GFN1-xTB (tight binding) run on WZ AsGa, -1.5% biaxial strain in the (0001) plane finished: lowest optical phonon at the zone centre (negative if imaginary) = 45.73 cm⁻¹
PBE run on Ba2SiN2Cl2 in C2/m, at 2 GPa finished: calculated band gap = 2.79 eV